First-principles data

* Sr2MgAlN3 (P21): DFT (r2SCAN) D_calc 4.28 g/cc, E_hull (compound itself excluded from the hull) 16 meV per atom, E_coh per atom 4.40 eV/atom